Calculated properties

## amorphous HfO2 on amorphous InGa3Zn2O8, Ga atom (bonded to 4 O at 1.84 to 1.87 Å; 2.4 Å from the defect's centre; 2.3 Å into the amorphous InGa3Zn2O8 from the interface) at an O vacancy with added H (charge +3; 4.2 Å into the amorphous InGa3Zn2O8 from the interface) in a stack
r²SCAN ΔSCF on HSE06 geometries results
remark: atoms' shifts narrowly missed their lab check; one small model of the interface; includes a wider rearrangement of the stack; atoms move off their sites; the passivant doesn't stay bonded at the defect
core-level Ga 2p binding-energy shift (relative to the mean line inside the amorphous InGa3Zn2O8 without the defect): 1.05 eV

## second intermediate in the aqueous cleavage of the Si-Si bond of SiH2(NH2)-SiH3 (a cluster model of silicon-rich nitride) by water, 3 further explicit waters, in pure water, associative path; at this point: with the bond broken and a new group on the center
B3LYP-D4/C-PCM results
Si-Si distance (bond to the leaving group): 4.149 Å
Si-O distance (new bond): 1.618 Å
angle between the new bond and the bond to the leaving group: 44 degrees

## amorphous phase of La2Hf2O7, reaction La-O + NH3 → La-NH2 + H-O of one molecule with one La-O bond, single typical site, bond length 2.55 Å, first shell of target La: 8 O, of leaving O: 1 Hf and 3 La, angles to the bond at O: 101°, 111°, 115°
r²SCAN+rVV10 results
remark: this method missed its lab check on reaction energies; a learned potential made the glass; other bonds change too; the search is unsure in glasses with a metal; the attacked bond doesn't fully break; includes a lasting rearrangement of the glass
reaction energy (from the free gas and the empty glass, negative if favourable): 1.21 eV

## substitutional F on the O site in amorphous Ga-Zn-O (Ga:Zn = 2:1), O site originally coordinated by two Ga at 1.84 and 1.88 Å and one Zn at 1.96 Å
HISS results
remark: a learned potential made the glass; not checked against measurements; one site in one model; includes a lasting rearrangement of the glass
reaction energy of filling the O vacancy (negative if favourable) (from ½F2, charge 0 when empty and +1 when filled, Fermi level at the conduction band minimum): -4.16 eV
reaction energy of filling the O vacancy (negative if favourable) (from ½F2, charge +2 when empty and +1 when filled, Fermi level at the conduction band minimum): -6.10 eV

## gaseous Zr(OEt)2, name: diethoxozirconium
G0W0@ωB97X-D3(BJ)//ωB97X-D3(BJ) results
remark: not checked against measurements; a ground state's spin is unsure; spin-contaminated
binding energy of occupied level 7 (counted from the highest, with levels of like energy grouped): 15.5 eV
binding energy of occupied level 8 (counted from the highest, with levels of like energy grouped): 16.1 eV
binding energy of occupied level 9 (counted from the highest, with levels of like energy grouped): 16.2 eV
binding energy of occupied level 10 (counted from the highest, with levels of like energy grouped): 20.2 eV
binding energy of occupied level 11 (counted from the highest, with levels of like energy grouped): 20.4 eV
binding energy of occupied level 12 (counted from the highest, with levels of like energy grouped): 23.9 eV

## near-interface Ga dangling bond (N3 backbonds) + NH2, Si3N4 on polar Al0.25Ga0.75N, in Al0.25Ga0.75N, 0.6 Å from the metal-polar Al0.25Ga0.75N(0001)/Si3N4 interface (no. 1)
DFT-HSE06 results
remark: one site in one model; the passivant also bonds to other atoms; its depth differs with its charge
net spin moment (charge state +2): 0.00 μB

## amorphous In-Ga oxide (In:Ga = 1:1), O atom (bonded to 2 In and 1 Ga; 1.60 Å from the defect) at interstitial H (charge +1; as a hydroxyl; nearest metals Ga at 2.3 Å, Ga at 2.5 Å, In at 2.7 Å, In at 2.8 Å and Ga at 3.3 Å)
DFT-r2SCAN results
remark: such values missed their lab check; a learned potential made the glass; includes a lasting rearrangement of the glass
quadrupole coupling C_Q of ¹⁷O: 2.90 MHz
field-gradient asymmetry η: 0.46

## single Co adatom at a densely packed step edge of Pt(100)
transition-state theory on PBEsol with r²SCAN+rVV10's prefactor results
remark: the same calculation in r2SCAN+rVV10 missed its lab check on barriers
rate per path of hopping along the step's foot (25 °C): 0.040 s⁻¹
rate per path of hopping along the step's foot (100 °C): 29 s⁻¹
rate per path of hopping along the step's foot (250 °C): 51000 s⁻¹
rate per path of hopping along the step's foot (400 °C): 3.3e+06 s⁻¹